First-principles data

Crystal  Functional  Remark  Result
amorphous Ge12Sb19Se69  r2SCAN+rVV10  a learned potential made the glass; this method failed its lab check; its conductivities tend to be low  κAF(100 K) 0.133 W m-1 K-1; κAF(150 K) 0.140 W m-1 K-1; κAF(200 K) 0.143 W m-1 K-1; κAF(250 K) 0.145 W m-1 K-1; κAF(400 K) 0.146 W m-1 K-1; κAF(500 K) 0.147 W m-1 K-1
amorphous Al0.85Hf0.15O1.575  r2SCAN+rVV10  a learned potential made the glass; this method failed its lab check; its conductivities tend to be low  κAF(600 K) 1.57 W m-1 K-1
amorphous Sb27Se65Sn8  r2SCAN+rVV10  a learned potential made the glass; this method failed its lab check; its conductivities tend to be low  κAF(100 K) 0.154 W m-1 K-1; κAF(150 K) 0.165 W m-1 K-1; κAF(200 K) 0.169 W m-1 K-1; κAF(250 K) 0.171 W m-1 K-1; κAF(400 K) 0.174 W m-1 K-1; κAF(500 K) 0.174 W m-1 K-1
amorphous Ge12Sb19Se31Te38  r2SCAN+rVV10  a learned potential made the glass; this method failed its lab check; its conductivities tend to be low  κAF(100 K) 0.130 W m-1 K-1; κAF(150 K) 0.135 W m-1 K-1; κAF(200 K) 0.137 W m-1 K-1; κAF(250 K) 0.138 W m-1 K-1; κAF(400 K) 0.140 W m-1 K-1; κAF(500 K) 0.140 W m-1 K-1